Simulation summary

SiH3Cl adsorbed on Si-terminated tetragonal MoSi2(112) precovered with 3.6 (Cp) per nm², lateral cell area: 1.65 nm²
functional: r2SCAN+rVV10//rev-vdW-DF2
remark: the same calculation in rev-vdW-DF2 missed its lab check on clean surfaces; the search may have missed a lower arrangement of the layer; the clean surface's cell may differ in width
shift in adsorption energy vs. the clean surface (positive if weaker): 0.03 eV

atomic oxygen on the (110) surface of molybdenum precovered with 2.3 ethylcyclopentadienyl groups per square nanometer, lateral cell area: 1.75 nm²
functional: RPBE//rev-vdW-DF2
remark: the same calculation in rev-vdW-DF2 missed its lab check on clean surfaces; the clean surface's cell may differ in width
shift in adsorption energy vs. the clean surface (positive if weaker): 0.26 eV

Rh(C2H4)2(acetylacetonate) adsorbed on the Rh(211) surface pre-covered by 5.6 Al atoms per nm², 1.78 nm² cell, acac: acetylacetonate
functional: optB88-vdW//rev-vdW-DF2
remark: the same calculation in rev-vdW-DF2 missed its lab check on clean surfaces; it may split as it lands; it binds differently on the clean surface
shift in adsorption energy vs. the clean surface (positive if weaker): -0.13 eV

SiH3N(CH3)2/NiSi2(111) (Si termination, N(CH3)2 precoverage 3.5 nm⁻²), lateral cell area: 1.15 nm²
functional: rev-vdW-DF2
remark: this method missed its lab check on clean surfaces; it binds differently on the clean surface
shift in adsorption energy vs. the clean surface (positive if weaker): 0.46 eV

SiH2Cl2 adsorbed on Si-terminated NbSi2(10-12) precovered with 9.1 Cl per nm², lateral cell area: 1.53 nm²
functional: rev-vdW-DF2
remark: this method missed its lab check on clean surfaces; the surface itself rearranges; the layer rearranges into a lower form than its reference; an adsorbed state may be short-lived; it may split as it lands; the layer has a lower arrangement that the search missed; the search may have missed a lower arrangement of the layer; may include a further rebuilding of the surface; it binds differently on the clean surface
shift in adsorption energy vs. the clean surface (positive if weaker): 0.58 eV

HCHO adsorbed on Ru(0001) precovered with 0.6 cymene per nm², 1.59 nm² cell, cymene: p-cymene
functional: RPBE//rev-vdW-DF2
remark: the same calculation in rev-vdW-DF2 missed its lab check on clean surfaces; the clean surface's cell may differ in width
shift in adsorption energy vs. the clean surface (positive if weaker): 0.04 eV

SiH3SiHSiH3 adsorbed on Si-terminated MnP-type RhSi(011) (axes b < a < c) precovered with 4.4 CH2CHCH2 per nm², lateral cell area: 1.58 nm²
functional: rev-vdW-DF2
remark: this method missed its lab check on clean surfaces; the layer rearranges into a higher form than its reference, and a lower one may exist; a pose with a barely broken bond is lower; an adsorbed state may be short-lived; an adsorbate has partly split
shift in adsorption energy vs. the clean surface (positive if weaker): 1.54 eV

Al(CH3)3* on Al/Co-terminated CoAl(110) precovered with 3.3 CH2CHCH2/nm², lateral cell area: 0.91 nm²
functional: rev-vdW-DF2
remark: this method missed its lab check on clean surfaces; an adsorbed state may be short-lived; it may split as it lands
shift in adsorption energy vs. the clean surface (positive if weaker): 0.39 eV

MoF6 adsorbed on Si-terminated Mo3Si(110) precovered with 17.7 Mo per nm², 1.35 nm² cell
functional: optB88-vdW//rev-vdW-DF2
remark: the same calculation in rev-vdW-DF2 missed its lab check on clean surfaces; it may split as it lands; it binds differently on the clean surface
shift in adsorption energy vs. the clean surface (positive if weaker): -3.46 eV

Al(N(CH3)2)3 adsorbed on Al/Sc-terminated Al3Sc(111) precovered with 3.4 N(CH3)2 per nm², lateral cell area: 2.03 nm²
functional: rev-vdW-DF2
remark: this method missed its lab check on clean surfaces; it binds differently on the clean surface
shift in adsorption energy vs. the clean surface (positive if weaker): 1.46 eV

SiH2I2 adsorbed on Si-terminated CoSi2(111) precovered with 0.7 iPr-dad per nm², 1.49 nm² cell, iPr-dad: 1,4-diisopropyl-1,4-diazabutadiene
functional: optB88-vdW//rev-vdW-DF2
remark: the same calculation in rev-vdW-DF2 missed its lab check on clean surfaces; the clean surface's cell may differ in width
shift in adsorption energy vs. the clean surface (positive if weaker): -0.18 eV

Al(C2H5)3/Al3Ta(110) (Al termination, CH3O precoverage 8.6 nm⁻²), lateral cell area: 1.4 nm²
functional: optB88-vdW//rev-vdW-DF2
remark: the same calculation in rev-vdW-DF2 missed its lab check on clean surfaces; an adsorbed state may be short-lived; it may split as it lands; the layer has a lower arrangement that the search missed; it binds differently on the clean surface
shift in adsorption energy vs. the clean surface (positive if weaker): 0.53 eV

SiH3SiH2SiH2* on Si-terminated IrSi(011) (b < a < c) at a preadsorbed Cl coverage of 8.9 nm⁻², lateral cell area: 1.57 nm²
functional: rev-vdW-DF2
remark: this method missed its lab check on clean surfaces; an adsorbate has partly split; an adsorbed state may be short-lived
shift in adsorption energy vs. the clean surface (positive if weaker): 1.20 eV